A Sn–N defect pair (SnZn–NO) in B4 ZnO (charge +1, atom: O with 1 Sn at 2.00 Å and 3 Zn at 2.03 to 2.08 Å, 2.0 Å from the defect) was studied in r²SCAN, where its ground-state Bader charge of O equals -1.27 e and its change in O Bader charge relative to the perfect crystal equals 0.00 e.
Within r²SCAN+rVV10, an isolated slab of 3 cation layers cleaved from bulk rutile TiO₂ (P42/mnm) along the (001) plane (no adsorbates, symmetry imposed) (remark: the same calculation in HSE06 missed its lab check; keeps its phase only while its symmetry is held; the k-mesh can miss a band edge) is found to have an ionisation potential from the bulk valence band maximum averaged over the two faces of 5.82 eV.
Within r²SCAN, As-site-doped InAs (F-43m) with 6.6×10²⁰ C atoms per cm³ (3.7% of that sublattice) (without spin-orbit coupling, r2SCAN+rVV10 cell size and shape kept as before doping, periodically spaced neutral dopants) (remark: not checked against measurements) is found to have an energy difference between the valence band edge and the Fermi level (Ev − EF) of 0.190 eV and an εc − εF of 0.212 eV.
monoclinic (P21/c) ZrO2 with Al on 6.25% of the cation sites and compensating vacancies on 1.56% of the O sites (stress-free, one quasi-random Zr30Al2O63 cell) was studied in r²SCAN (remark: not checked against measurements), where its shortest lattice parameter of the pseudocubic cell equals 5.152 Å, its intermediate pseudocubic lattice parameter equals 5.177 Å and its longest pseudocubic lattice parameter equals 5.337 Å.
Within transition-state theory on optB88-vdW//r²SCAN+rVV10, the reaction N-H* + Mo(NtBu)2(NMe2)2 → N-Mo(NtBu)2(NMe2)* + HNMe2 (Mo(NtBu)2(NMe2)2 = bis(tert-butylimido)bis(dimethylamido)molybdenum) at a full inhibitor layer of acetic acid (bound by AcOH + NH2* → C2H3O2* + NH3; 4.3 per nm²) on a-Si₃N₄ surface bearing 4.3 NH₂ groups and 4.3 NH groups per nm² (cell footprint 1.16 nm², gas pressure set to 10 Pa) (remark: not checked against measurements; an unconfirmed saddle; crowded by its periodic images; its edge-sharing tetrahedra may be unusually reactive; one patch of a glass that a learned potential made; the slab has a lower form; with estimated vibrations) is found to have a log10(r_net / s⁻¹) per site at 150 °C, competing reactions neglected of -16.7, a log10(r_net / s⁻¹) per site at 250 °C, competing reactions neglected of -14.5 and a log10(r_net / s⁻¹) per site at 350 °C, competing reactions neglected of -13.0.
Within RPBE ΔSCF on r²SCAN+rVV10 geometries, a Si atom (bonded to H and 3 C) of intact adsorbed SiHMe3 on p(2×1)-O/Mo(110) (0.5 ML, threefold hollow) (coverage = 0.89/nm2) (remark: not checked against measurements; at best metastable, as a reacted form is lower) is found to have a core-level Si 2p3/2 binding-energy shift (relative to Si bonded to H and 3 C in gaseous SiHMe3, after adding the adsorbate-free surface's work function) of -0.77 eV.
gaseous SCl (name: sulfur monochloride) was studied in r²SCAN-D4//ωB97X-D3(BJ) (remark: this method's mean absolute error is over its lab check's limit), where its adiabatic electron affinity equals 2.34 eV.
C on N's site next to a vacancy of N in wurtzite AlN (P63mc) (in the lowest form on its migration path) was studied in r²SCAN (remark: a rival form or path lies close; not checked against measurements), where its P_min (q = 0), lowest principal value of the elastic dipole tensor Pij (P > 0 for expansion) equals 1.3 eV, its middle principal value of the elastic dipole tensor Pij at q = 0 (positive = expands the crystal) equals 4.2 eV and its maximum eigenvalue of the elastic dipole tensor Pij for q = 0 (positive = expansive) equals 5.8 eV.
An O atom (neighbours Ga at 1.91 Å (which has 4 O), Zn at 2.08 Å (4 O), In at 2.25 Å (5 O), In at 2.31 Å (5 O); 2.26 Å from the defect) at an O vacancy (charge +2; the missing O was bonded to 1 In and 2 Ga; nearest metals In at 2.2 Å, Ga at 2.2 Å, Ga at 2.3 Å, In at 3.4 Å and Zn at 3.4 Å) in amorphous phase of In-Ga-Zn-O with 2:3:1 cation stoichiometry was studied in r²SCAN (remark: such values missed their lab check; a learned potential made the glass), where its electric quadrupole coupling constant C_Q of the O-17 nucleus equals -2.95 MHz and its electric field gradient asymmetry parameter equals 0.85.
Within r²SCAN-D4/SMD//B3LYP-D4, the aqueous cleavage of the Si-O bond of SiF2-O in the ring SiF2O(SiH2O)3 (a cluster model of SiO2) by water (helped by H3PO4) (3 added explicit waters, c(etchant) = 1 mol/L, along the associative path) (remark: this method missed its lab check; the change with temperature is unreliable) is found to have a lg(k/s⁻¹) per bond from Eyring theory at 80 °C and c(etchant) = 1 mol/L of 4.2 and a lg(k/s⁻¹) per bond from Eyring theory at 160 °C and c(etchant) = 1 mol/L of 3.8.
Within r²SCAN, interstitial H solute at the (101) twin interface in NiSi with the MnP structure (solute concentration per unit boundary area: 1.98 nm⁻²) (remark: a lower structure may exist) is found to have a minimum H-Ni internuclear distance of 1.64 Å, a minimum H-Si internuclear distance of 2.12 Å, a hydrogen solute charge by Bader partitioning of -0.24 e and a Δδn (normal expansion, relative to clean GB) of 0.05 Å.
Within rev-vdW-DF2//r²SCAN+rVV10, H₂/fluorinated m-HfO₂(1̄11) (18.3 F nm⁻²) (not dissociated, surface concentration 0.76E14 cm-2) (remark: not checked against measurements; the surface is metastable, as it has a lower form) is found to have an Ead (negative values indicate attraction to the surface) of -0.07 eV.
the 180° domain wall on (010) in polar orthorhombic (Pca21) Hf0.929Y0.036Nb0.036O2 (with the tetragonal pattern reversed and the polar layers in register, which is locally Pbca, one random arrangement of 168 sites) was studied in r²SCAN+rVV10, where its a (single domain) equals 5.237 Å, its lattice constant b (of a single domain) equals 5.027 Å and its unit-cell edge c of a single domain equals 5.050 Å.
an intermediate minimum on the potential energy surface for the gas-phase ligand exchange TaI₅ + AlH₃ → TaHI₄ + AlH₂I (spin singlet, original and newly formed bonds coexisting) was studied in PW6B95-D3(BJ)//ωB97X-D3(BJ) (remark: not checked against measurements), where its relative enthalpy at 298 K (vs. separated reactants) equals -145.0 kJ/mol.
an isolated neutral Ne–Ag atom pair (spin-polarized (unrestricted), lowest state found) was studied in scalar-relativistic r²SCAN, where its Nα − Nβ at R = 0.2 Å equals 3, its Nα − Nβ at R = 0.25 Å equals 3, its Nα − Nβ at R = 0.3 Å equals 3, its Nα − Nβ at R = 0.35 Å equals 3, its Nα − Nβ at R = 0.4 Å equals 1 and its Nα − Nβ at R = 0.45 Å equals 1.
Within scalar-relativistic LDA, an isolated neutral Mg–Xe atom pair (lowest state found, E(AB) − E(A) − E(B)) (remark: not checked against measurements) is found to have an interaction energy at a separation of 0.2 Å of 11261.4 eV, an interaction energy at a separation of 0.25 Å of 6947.5 eV, an interaction energy at a separation of 0.3 Å of 4626.7 eV, an interaction energy at a separation of 0.35 Å of 3216.0 eV, an interaction energy at a separation of 0.4 Å of 2274.7 eV and an interaction energy at a separation of 0.45 Å of 1647.9 eV.
the aqueous conversion of [Cu(NH3)4(H2O)2]²⁺ (octahedral, doublet) to [Cu(NH3)4]²⁺ (square planar, doublet) (liquid water as the balancing species) was studied in PBE0-D3(BJ)/SMD//B3LYP-D4 with no outer waters (remark: not checked against measurements), where its standard Gibbs free energy change at 25 °C equals -1.7 kJ/mol.
Within transition-state theory on ωB97M-V//r²SCAN+rVV10 with a CCSD(T) cluster correction, the reaction SiHCl3(g) + H* → SiHCl2* + HCl(g) (exchange with a surface group; the two bonds swap partners) at a surface Ge atom next to Si on Si(001)-(2×1)-H surface (cell cross-section 2.36 nm² parallel to the surface) (remark: not checked against measurements) is found to have a lg(r/s⁻¹) per free surface site, gas → TS, 1 Torr, 400 °C of -10.7, a lg(r/s⁻¹) per free surface site, gas → TS, 1 Torr, 600 °C of -7.7, a lg(r/s⁻¹) per free surface site, gas → TS, 1 Torr, 800 °C of -5.7, a lg(r/s⁻¹) per free surface site, gas → TS, 1 Torr, 1000 °C of -4.4, a log10[k(400 °C)/s⁻¹], starting from the adsorbed state of -1.9 and a log10[k(600 °C)/s⁻¹], starting from the adsorbed state of 1.5.
Within HSE06 on r²SCAN geometries, an O atom (bonded to 1 Ga and 2 Zn; 3.68 Å from the defect) at an O vacancy holding one H (charge -1; as H on metal; the missing O was bonded to 4 Zn; nearest metals Zn at 1.1 Å, Zn at 1.6 Å, Zn at 2.2 Å, Zn at 3.2 Å and Zn at 3.3 Å) in amorphous phase of In-Ga-Zn-O with 1:1:4 cation stoichiometry (remark: such values missed their lab check; a learned potential made the glass; metals trap two of the electrons, and in HSE06 such forms are almost never as stable as charge +1; includes a lasting rearrangement of the glass) is found to have an electric quadrupole coupling constant C_Q of the O-17 nucleus of 5.24 MHz.
the asymmetric 72° grain boundary (13 -9 -4 1)/(-12 5 7 9) in hcp Ru was studied in RPBE (remark: not checked against measurements), where its γGB equals 1.92 J m⁻².
Within HSE06 on r²SCAN geometries (VASP), As on C's site at the single Shockley stacking fault (3,1) on (0001) in SiC (P63mc) (4H polytype, Zhdanov numbers counted towards the Si face, charge +1, relative to its cubic site in the bulk on the polar fault's lower-energy side) (remark: not checked against measurements; uncertain by about 0.005 eV from the potential step across the fault) is found to have an E_seg (cubic stacking, 0.9 Å from the fault midplane toward the cation face) of 0.113 eV, a relative energy of the site in a cubic-stacked layer 1.6 Å from the fault centre towards the anion-terminated face of 0.007 eV and a site energy at 4.1 Å from the fault center toward the anion face (hexagonal stacking) of 0.016 eV.
the Cr adatom defect in free-standing monolayer MoTe₂ (2H phase) was studied in r²SCAN+rVV10 + spin-orbit coupling (remark: the same atoms are lower as another defect; such values missed their lab check), where its donor level (+/0) above Ev equals 0.49 eV, its donor level (+/0) below Ec equals 0.55 eV, its ε(+1/0) − E_vac equals -4.46 eV, its acceptor level (0/-) above Ev equals 1.47 eV, its acceptor level (0/-) below Ec equals -0.43 eV and its ε(0/-1) − E_vac equals -3.48 eV.
A full inhibitor layer of (dimethylamino)trimethylsilane (bound by SiMe3(NMe2) → SiC3H9* + C2H6N*) on clean TiSi₂(001) with the C54 structure (1.57 nm² surface unit cell, packing density 1.3 molecules/nm²) was studied in r²SCAN+rVV10 (remark: the slab has a lower form), where its mean length of the Si-Si bonds to the surface equals 2.36 Å, its mean C-Ti bond length to the surface equals 2.61 Å, its mean Q_Bader of a molecule's largest adsorbed fragment equals -0.22 e and its change in cell dipole moment relative to the uninhibited surface, positive with the positive end outward equals 0.80 e Å.
O₂ adsorbed on O-precovered Ir(111) with 5.8 O atoms per nm² (1.03 nm² of surface per periodic cell) was studied in RPBE//rev-vdW-DF2 (remark: the same calculation in rev-vdW-DF2 missed its lab check on clean surfaces), where its adsorption energy, with more negative values meaning stronger binding equals -0.55 eV and its adsorption energy relative to that on the clean surface (positive = destabilized) equals 0.32 eV.
Within LAK with a full core hole on r²SCAN geometries, an O atom (neighbours Zn at 1.98 Å (which has 4 O), In at 2.07 Å (4 O), Zn at 2.09 Å (4 O), Zn at 2.13 Å (4 O); 2.54 Å from the defect) at an O vacancy (charge +2; the missing O was bonded to 2 In and 2 Zn; nearest metals In at 2.5 Å, Zn at 2.6 Å, Zn at 2.6 Å, Zn at 2.6 Å and In at 2.7 Å) in amorphous In-Ga-Zn oxide (In:Ga:Zn = 5:1:6) (1 eV broadening, energy scale calibrated to ZnO's measured peak) (remark: such values missed their lab check; a learned potential made the glass) is found to have an O K-edge XAS peak position (5th of 5 peaks) of 544.8 eV.
An O atom (bonded to 2 Si at 1.62 Å with an angle of 146°; 2.5 Å into the amorphous SiO2 from the Si/SiO2 interface at the channel's upper face) in a stack of HfO₂/SiO₂/Si(001) was studied in r²SCAN ΔSCF on HSE06 geometries (remark: atoms' shifts narrowly missed their lab check; one small model of the interface), where its O 1s core-level shift relative to the mean binding energy inside the amorphous SiO₂ on the channel's top face equals -0.01 eV.
Within rev-vdW-DF2//r²SCAN+rVV10, the etch step (*Cl)2(*OH)3InCl → the surface without it + InCl3(g) (InCl3 leaving; once the site has reacted with 3 HCl) on bare a-InGaZnO₄ slab (simulation cell with a 1.16 nm² cross-section parallel to the surface) (remark: not checked against measurements; one patch of a glass that a learned potential made) is found to have a ΔE_rxn (to separated products) of 1.79 eV.
Within r²SCAN with semicore states, an O atom (bonded to 4 In at 2.09 to 2.24 Å) in amorphous indium-gallium oxide (3:1 In:Ga) (quenched sample no. 2, free of defects) (remark: such values missed their lab check; a learned potential made the glass) is found to have an electric quadrupole coupling constant C_Q of the O-17 nucleus of 2.92 MHz.
Within GGA-PBEsol, rutile TiO2 with 1 Mg for Ti and 1 O vacancy in 8 formula units (lowest arrangement found, (110) film clamped to the lattice of RuO2, space group P1, the ideal rutile cell's axes a ≤ b) (remark: the same calculation in PBEsol on the r2SCAN+rVV10 structure missed its lab check; for one orientation of the dopants) is found to have an aa component of the electronic dielectric tensor of 6.13, a high-frequency dielectric constant along b of 6.22 and a clamped-ion dielectric constant in the c direction of 6.74.
A surface W atom (bonded to 10 W, and to C and Ru of the adsorbate; 0.1 Å above the adsorbate-free surface's top heavy atom) beside reacted tricarbonyl(1,3-cyclohexadiene)ruthenium (split into C8H8O2Ru (on W) and CO (on W)) on adsorbate-free W(110) (coverage = 0.88/nm2) was studied in r²SCAN+rVV10 (remark: other products may be lower), where its minimum W–W bond length equals 2.74 Å, its longest W–W bond length equals 3.25 Å, its W–C bond length to the adsorbate equals 1.98 Å and its W–Ru bond length to the adsorbate equals 2.81 Å.
Within r²SCAN+rVV10, one HCl molecule in hydrogenated amorphous silicon (a-Si:H) containing 10% hydrogen (H₁₂Si₁₀₈ supercell) (lowest-energy site in one cell, centered 2.38 Å from the nearest atom of the pristine glass, shortest contact H–Si 2.23 Å) (remark: not checked against measurements; a learned potential made the glass; for the intact gas, which may also react with the glass) is found to have a solution energy (relative to the free gas, negative if bound) of -0.17 eV and a solution-energy zero-point correction ΔE_ZPE of 0.02 eV.
Within CCSD(T)//ωB97X-D3(BJ), the gas-phase ion-pair formation e⁻ + MoCpCl → MoCl⁺ + Cp⁻ + e⁻ (remark: not checked against measurements) is found to have a thermochemical onset at 0 K of 10.37 eV.